Calculated properties

Formula; System; Functional; Remark; Arrhenius activation energy of the reaction from the adsorbed state (250 °C) [eV]; Log10 of the rate constant of the reaction from the adsorbed state in s⁻¹ (250 °C); Log10 of the reverse rate constant in s⁻¹ (250 °C); Log10 of the reaction probability per collision (250 °C)
bare Ru(0001) slab; "reaction Hf(NEtMe)4 → C12H31HfN4* + H* (by C-H scission; Hf(NEtMe)4 = tetrakis(ethylmethylamido)hafnium) at a full inhibitor layer of trimethoxy(propyl)silane (bound by Si(nPr)(OMe)3 → SiC6H15O3* + ½ H2; 1.9 per nm²), less one molecule per cell,, 1.57 nm² periodic slab, gas held at 10 Pa"; transition-state theory on rev-vdW-DF2//r²SCAN+rVV10; "not checked against measurements; with estimated vibrations"; 0.96; 3.9; 5.2; -3.7